First-principles data

cubic spinel Cd2SnO4 was studied in PBE, where its relative energy vs. the Imma polymorph equals 98.43 meV/atom.
Y2Mn2O7 (Fd-3m) (spins alternating (001) planes) was studied in PBE (remark: doubtful: it includes the strain energy of another functional's geometry), where its ΔE vs. FM start equals 7.08 meV per Mn atom.
InMnF4 (I4/mcm) was studied in PBE+U, where its a-axis lattice constant equals 5.527 Å and its lattice parameter c equals 12.72 Å.
spinel CdCr2Se4 (uniaxial strain ε = -2% along [111]) was studied in WC, where its largest on-site spin moment equals 3.232 μB.